LDA run on MoSTe [P3m1], +1% biaxial strain in the (0001) plane finished: mean density of states in a window of roughly ±0.4 eV centred on E_F = 0.126 states/eV per atom
PBEsol run on TaSi5C5Sn [P3], -3% uniaxial strain along [11-20] finished: mean density of states in a window of roughly ±0.4 eV centred on E_F = 0.235 states/eV per atom
r2SCAN run on cobalt nitride Co3N4 [Fd-3m], on the lattice of Co3O4 (remark: doubtful) finished: mean density of states in a window of roughly ±0.4 eV centred on E_F = 0.753 states/eV per atom
PBEsol run on SnSi5C3Ge3 [P3m1] finished: mean density of states in a window of roughly ±0.4 eV centred on E_F = 0.278 states/eV per atom